Calculated properties

- hydroxylated monoclinic HfO2(-111) slab with a terminal OH density of 2.3 nm⁻² and a bridging OH density of 2.3 nm⁻², reaction O-H* + Ru(tmm)(CO)3 → O-Ru(CO)3(tmm·H)* (Ru(tmm)(CO)3 = tricarbonyl(trimethylenemethane)ruthenium), 1.31 nm² cell, gas at 10 Pa: transition-state theory on r²SCAN+rVV10 (remark: this method missed its lab check on sticking probabilities; a lower path may exist; includes a surface proton's move; the adsorbed and transition states count from slightly different forms of the surface; the product can fall back, so it assumes a further step that takes 1 s; the reference surface relaxed to a lower form; the surface rearranged as it relaxed; with estimated vibrations) log10 of the net rate per site in s⁻¹, ignoring competing reactions (150 °C) -9.6, log10 of the net rate per site in s⁻¹, ignoring competing reactions (250 °C) -10.7, log10 of the net rate per site in s⁻¹, ignoring competing reactions (350 °C) -11.4, log10 of the net rate per site in s⁻¹, ignoring competing reactions (450 °C) -11.9
- TiN(111), with a full layer of NH in the places of the next N, tetrakis(tert-butoxo)hafnium adsorbed, 1.47 nm² cell: r²SCAN+rVV10 change in the cell's dipole moment on adsorption (positive if its positive end points outward) 0.23 e Å, change in work function on adsorption -0.28 eV, zero-point correction to the adsorption energy 0.04 eV, harmonic entropy of adsorption (250 °C, 1 bar) -232 J/(mol K)
- bare W(110), tetraisopropoxohafnium adsorbed on a full inhibitor layer of aniline (bound by aniline → C6H6N* + ½ H2; 2.7 per nm²), less one molecule per cell,, 1.48 nm² cell: transition-state theory on optB88-vdW//r²SCAN+rVV10 (remark: not checked against measurements; with estimated vibrations) Arrhenius activation energy of molecular desorption (250 °C) 1.43 eV, log10 of the rate constant of molecular desorption in s⁻¹ (150 °C) 5.6, log10 of the rate constant of molecular desorption in s⁻¹ (250 °C) 8.8, log10 of the rate constant of molecular desorption in s⁻¹ (350 °C) 11.0
- SiO2(101) (α-cristobalite, 4.9 Si-H/nm²), reaction Si-H* + Hf(NEtMe)4 → Si-NEtMe* + HfH(NEtMe)3 (Hf(NEtMe)4 = tetrakis(ethylmethylamido)hafnium), 1.63 nm² cell, gas at 10 Pa: transition-state theory on rev-vdW-DF2//r²SCAN+rVV10 (remark: this method missed its lab check on sticking probabilities; an unconfirmed saddle; with estimated vibrations) Arrhenius activation energy of the reaction from the adsorbed state (250 °C) 0.65 eV, log10 of the rate constant of the reaction from the adsorbed state in s⁻¹ (250 °C) 2.4, log10 of the reverse rate constant in s⁻¹ (250 °C) 11.2, log10 of the reaction probability per collision (250 °C) -11.5
- clean copper (100) surface, reaction [C4H9S]* + Ru(tmm)(CO)3 → [C4H9S]Ru(tmm)(CO)2* + CO (Ru(tmm)(CO)3 = tricarbonyl(trimethylenemethane)ruthenium) at a full inhibitor layer of butanethiol (bound by BuSH → C4H9S* + ½ H2; 5.9 per nm²), 1.01 nm² cell, gas at 10 Pa: transition-state theory on r²SCAN+rVV10 (remark: not checked against measurements; from a constrained structure, not a true saddle; with estimated vibrations) log10 of the prefactor of the reaction from the adsorbed state in s⁻¹ (250 °C) 12.8, log10 of the rate constant of the reaction from the adsorbed state in s⁻¹ (250 °C) -48.4
- clean ruthenium (0001) surface, H2 adsorbed on a full inhibitor layer of 2,2,6,6-tetramethyl-3,5-heptanedione (enol) (bound by Hthd → C11H19O2* + ½ H2; 1.9 per nm²), 1.57 nm² cell: transition-state theory on optB88-vdW//r²SCAN+rVV10 (remark: r2SCAN+rVV10 missed its lab check on layers' densities and losses) Arrhenius activation energy of molecular desorption (250 °C) 0.34 eV, log10 of the rate constant of molecular desorption in s⁻¹ (150 °C) 11.1, log10 of the rate constant of molecular desorption in s⁻¹ (250 °C) 11.9, log10 of the rate constant of molecular desorption in s⁻¹ (350 °C) 12.4, log10 of the rate constant of molecular desorption in s⁻¹ (450 °C) 12.8